Computed values

r2SCAN meta-GGA gives NbMo2Si6 (I4/mmm) (elements: Mo and Si) a ΔE for the lowest-energy Mo↔Si site swap of 4.96 eV.